Calculated properties

compound & space group & method & result \\
\hline
Ni5Ge2B & I4/mcm & PBE & ρ$_{calc}$ 8.34 g/cc; cohesive energy (E$_{coh}$) 4.96 eV per atom; DOS at the Fermi level 0.30 per eV per atom \\
Hf$_{2}$IrB$_{2}$ & #127 & r²SCAN & formation energy from the elements -1.0 eV per atom \\